ZnLaRu2Ge2 (space group No. 99), in the unit cell of MgLaRu2Ge2 by r²SCAN → mean distance to the nearest neighbour 2.601 Å, mean distance from the Zn site to its 10 nearest neighbours 2.981 Å
Ba2HgCu (space group No. 160) by HSE06 → lowest optical phonon at the zone centre (negative if imaginary) 40.37 cm⁻¹
CoCuPd8 (space group No. 65), at p = 6 GPa by HSE06 → net moment 0.5 μB per atom
chlorogermane (space group No. 36), at p = 1.5 GPa by rVV10 → volume 14 Å³ per atom
Ra2LaMoO6 (space group No. 225) by PBEsol+SOC → density of states within about 0.2 eV of the Fermi level 0.375 states/eV per atom
RbAgZnO2 (space group I4mm) by r²SCAN → theoretical band gap 0.2 eV
Hf6C (space group P-31m) by PET-MAD-S 1.6 (machine-learned potential) → energy of formation -0.3 eV per atom
ScZrO (space group No. 129) by PBEsol → resistivity at 300 K 45 μΩ cm
Rb2H2S (space group No. 15) by AM05 → mean electron mass 0.62 electron masses
hafnium diarsenide (space group No. 129) by OFR2 → energy of formation -0.8 eV per atom
Sb4O7 (space group No. 2) by HSE06 → energy of formation -1.3 eV per atom
ilmenite cadmium metastannate, +1.2% equibiaxial strain in (10-10) by RS-DDH → theoretical band gap 3.2 eV [observed: unstrained CdSnO3 (ilmenite, R-3): band gap 3.07 eV]
InGa2NSb2 (space group No. 8) by r²SCAN → volume 23 Å³ per atom
fct CoPt, uniaxial strain ∥ [001]: +2%, transverse dimensions constant by SevenNet-l3i5 (machine-learned potential) (remark: without LO-TO splitting) → top optical phonon 209 cm⁻¹
In4BiSb2Se (space group No. 121), -1% equibiaxial strain in (100) by r²SCAN → theoretical band gap 0.0 eV
TiNiCuAl (space group No. 187) by SevenNet-l3i5 (machine-learned potential) → energy of formation -0.4 eV per atom
RbLiCdSeS (space group C2221) by PET-OMAD-S (machine-learned potential) → bulk modulus 24 GPa
FeCo4Al3 (space group No. 123), in the unit cell of FeCo4Ga3 by MACE-MPA-0 (machine-learned potential) → lowest optical phonon at the zone centre (negative if imaginary) 114.1 cm⁻¹
Sn4S2TeSe (space group No. 6) by SCAN+rVV10 → energy of formation -0.4 eV per atom
rock-salt calcium oxide (space group No. 225), -1.6% equibiaxial strain in (111) by PBEsol → theoretical band gap 3.5 eV [observed: unstrained CaO (Fm-3m): band gap 6.9 eV (direct, optical)]
KNa2VO4 (space group No. 121) by PET-MAD-S 1.6 (machine-learned potential) → volume 15 Å³ per atom
SrAlAgSn2 (space group No. 119) by PBEsol → lowest optical phonon at the zone centre (negative if imaginary) -75.84 cm⁻¹
Pd2AuCu2 (space group C2/m) by HSE06 → theoretical band gap 0.0 eV
Mg2PbS3 (space group No. 164) by PBEsol → lowest optical phonon at the zone centre (negative if imaginary) 73.20 cm⁻¹, mean electronic relative permittivity 7.907, mean lattice thermal conductivity at 300 K 2.533 W/(m K), lattice thermal conductivity across the c axis at 300 K 2.640 W/(m K), lattice thermal conductivity along the c axis at 300 K 2.318 W/(m K), mean lattice thermal conductivity at 300 K with a single isotope of each element 2.550 W/(m K)
CrGeF6 (space group No. 148) by r2SCAN-L → largest spin moment on one atom 3.557 μB
SnPbInI7 (space group No. 8) by LDA → energy of formation -0.9 eV per atom
Zr2TaNbGe2 (space group No. 115) by r²SCAN → energy of formation -0.7 eV per atom
Au4Cu3 (space group No. 139) by PBEsol → density of states within about 0.2 eV of the Fermi level 0.299 states/eV per atom, shear modulus (Hill average) 26.17 GPa, Young's modulus (Hill average) 74.68 GPa, elastic constant C11 186.7 GPa, elastic constant C12 161.8 GPa, elastic constant C13 167.5 GPa
BaTiWO6 (space group No. 149) by PBEsol (remark: without LO-TO splitting) → top optical phonon 789 cm⁻¹
PbHfO3 (space group R-3) by PBEsol → energy of formation -2.5 eV per atom
CaGeO2S (space group No. 99) by HSE06 → theoretical smallest direct gap 1.233 eV
NaY2AgSe4 (space group No. 10), at p = 1 GPa by r²SCAN (remark: without LO-TO splitting) → top optical phonon 222 cm⁻¹